Mn4FeCo2 (P4/nmm) by r²SCAN => largest atomic moment 3.78 μB, magnetisation 0.00 T, size of the spin polarisation at Fermi level 0.0 %